Simulation summary

Task: estimate the PET-OMAD-S (machine-learned potential) result for BaCu2AlS4 in #121.
Answer: V/N 20.4 Å3/atom